DFT results

## ordered Hf0.5Zr0.5NiSn in R3m, neutral zirconium-on-nickel antisite (ZrNi) (next to 1 Hf, 4 Sn and 3 Zr), 24-atom simulation cell, with respect to the elemental phases
DFT (LDA) results
formation energy E_f: 6.2 eV

## ordered K2NaAlAs1.5P0.5 in P1, neutral arsenic-on-aluminum antisite (AsAl), 24-atom simulation cell, with respect to the elemental phases
DFT-PBEsol results
remark: doubtful: it includes the strain energy of another functional's geometry
formation energy E_f: 1.7 eV

## GeBiSbTe4 in R3m, neutral tellurium-on-bismuth antisite (TeBi), 28-atom simulation cell, with respect to the elemental phases
PET-MAD-S 1.6 (machine-learned potential) results
remark: doubtful: it includes the strain energy of another functional's geometry
formation energy E_f: 1.2 eV

## WTiC2 in P-6m2, neutral native titanium interstitial (Ti_i), 32-atom simulation cell, with respect to the elemental phases
DFT-PBEsol results
formation energy E_f: 2.3 eV

## SnGeO4 in Cmmm, neutral O interstitial, 24-atom cell, from the pure elements
DFT-PBE results
formation energy E_f: 2.1 eV

## AlB3N4 in Pm, neutral boron-site vacancy (VB) (site 1 of 3), 32-atom simulation cell, with respect to the elemental phases
rev-vdW-DF2 results
formation energy E_f: 7.4 eV

## ZrHfN2 in P4/mmm, neutral Hf vacancy, 32-atom cell, from the pure elements
PET-OMat-S (machine-learned potential) results
formation energy E_f: 2.4 eV

## Zr2N in P42/mnm, neutral O interstitial, 24-atom cell, N-rich
optB88-vdW results
remark: doubtful: it includes the strain energy of another functional's geometry
formation energy E_f: -5.2 eV